Computed values

Compound, System, Theory, Remark, Central atom–ligand distance d(Ti–C) [angstrom], Minimum Ti–Cl distance between central atom and ligand [angstrom], Longest centre–ligand distance r_max(Ti–Cl) [angstrom], min ∠C-Ti-Cl [degrees], Largest ∠C–Ti–Cl [degrees], Minimum bond angle θ(Cl–Ti–Cl) [degrees]
gaseous Ti(CH2SiMe3)Cl3⁺, "doublet, cation of: trichloro(trimethylsilylmethyl)titanium", ωB97X-D3(BJ), the ion is at best metastable, 2.141, 2.127, 2.139, 101, 109, 112